| Compound | System | Functional | Remark | d_min(Co_ads-Ni_surf) [Å] | d_min(Co_ads-Si_surf) [Å] | d_min(C_ads-Ni_surf) [Å] | d_min(C_ads-Si_surf) [Å] | Largest adsorption-induced change in Co-C bond length [Å] | Largest change in C–C bond distance upon adsorption [Å] |
|---|---|---|---|---|---|---|---|---|---|
| CoCp(CO)2 adsorbed on bare NiSi(010), in the setting Pnma, whose b is the shortest axis | undissociated, 0.89 molecules/nm² | r2SCAN+rVV10 | partly dissociated, with a bond stretched by over 18%; the thin slab distorts; the surface is metastable, as it has a lower form; a bond of the surface opens | 2.44 | 2.25 | 1.90 | 1.98 | 1.581 | 0.109 |